Simulation summary

Formula, System, Functional, Remark, Initial-state N 1s CLS range over like atoms (max − min) [eV]
hydroxyl-covered (0001) face of alpha-Al2O3 bearing 15.3 bridged OH groups per square nanometre, "N atom (in C9H24HfN3; bonded to 2 C and Hf; one of 3 alike) of the adsorbed product of the step O-H* + Hf(NEtMe)4 → O-Hf(NEtMe)3* + HNEtMe, 0.73 nm⁻² coverage", r2SCAN on r2SCAN+rVV10 geometries, the product may have lower forms, 0.40